C22H8NiO6S12 (P21/c) was studied in r2SCAN+D3(BJ) (remark: doubtful: the result may have an error that comes from the set-up or the analysis), where its CBM effective mass equals 2.13 m0. Within DFT-HSE06, ZrCu2Se2Te (Imm2, No. 44) (remark: doubtful) is found to have a CBM effective mass of 1.12 m0. Zn2Mg2S3Te (R3m, No. 160) was studied in DFT-PBEsol, where its CBM effective mass equals 0.17 m0. Within TASK, Ruddlesden-Popper SnBa2O4 (I4/mmm, No. 139) (under uniaxial strain of +2% in the [110] direction) is found to have a CBM effective mass of 0.45 m0. Within DFT-HSE06, Be2Zn5S7 (R3m) (+3% biaxial strain in the (0001) plane, other dimensions held) is found to have a CBM effective mass of 0.25 m0. monoclinic WMgO4 was studied in DFT-PBEsol, where its CBM effective mass equals 2.21 m0. Within HSE06+D3, SnHf4S9Se (P3m1, No. 156) (under 4 GPa pressure) is found to have a CBM effective mass of 0.50 m0. CdTiN2 (cadmium titanium nitride) (P3m1, No. 156) was studied in DFT-r2SCAN, where its CBM effective mass equals 0.30 m0. Li2MgCdAs2 (P-4m2) was studied in sX-LDA, where its CBM effective mass equals 0.11 m0. HfW2Se8 (hafnium tungsten selenide) (P-3m1, No. 164) was studied in AK13, where its CBM effective mass equals 0.73 m0. Within DFT (LDA), InSbSSe2 (P3m1, No. 156) (under uniaxial strain of +0.5% in the [11-20] direction) is found to have a CBM effective mass of 0.18 m0. Mg2SeS (P-4m2) was studied in DFT-r2SCAN, where its CBM effective mass equals 0.27 m0. Pb3Zn2S5 (lead zinc sulfide) (R3m, No. 160) was studied in r2SCAN+rVV10, where its CBM effective mass equals 0.44 m0. Within DFT-PBEsol, palmierite-type V2Ba3O8 (+2% biaxial strain parallel to (0001), zero out-of-plane strain) is found to have a CBM effective mass of 1.94 m0. Within rev-vdW-DF2, Ge2Bi2S2Te3 (R3m) (-1.6% biaxial strain in the (0001) plane) is found to have a CBM effective mass of 0.23 m0. Within DFT-PBEsol, Ba2ZrTiO6 (barium zirconium titanium oxide) (P4/mmm, No. 123) (remark: doubtful) is found to have a CBM effective mass of 0.67 m0. Bi2Se3 (bismuth selenide) (P31c, No. 159) (-1% equibiaxial strain in (10-10)) was studied in DFT-r2SCAN, where its CBM effective mass equals 0.24 m0. Experimentally, unstrained Bi2Se3 (trigonal, R-3m) has an electron mass of 0.15 m_e (density-of-states). Within GLLB-SC, GaAlP2Te4Se4 (P1, No. 1) (under uniaxial strain of +1% in the [100] direction) is found to have a CBM effective mass of 0.66 m0. CH2ClI (Pna21) (at 4 GPa) was studied in PBEsol+D3(BJ), where its CBM effective mass equals 1.14 m0. ScWN3 (scandium tungsten nitride) (C2/m, No. 12) (lattice fixed to that of YWN3) was studied in DFT-r2SCAN, where its CBM effective mass equals 0.46 m0. Within HLE16, Be4CdS3Te2 (Imm2, No. 44) (+3.38% shear deformation between [001] and [100]) (remark: doubtful) is found to have a CBM effective mass of 0.95 m0. C12H24N2S2 (P-1, No. 2) was studied in HSE06+D3(BJ), where its CBM effective mass equals 3.15 m0. Within DFT-PBEsol, SrZrN2 (strontium zirconium nitride) (I-42d, No. 122) (under 4.5 GPa pressure) is found to have a CBM effective mass of 0.66 m0. MgLi2Cl2Br2 (Cmmm, No. 65) was studied in vdW-DF2, where its CBM effective mass equals 0.34 m0.